In<sub>5</sub>Sb (P-62m) by r2SCAN → Fermi-level density of states 0.53 per eV per atom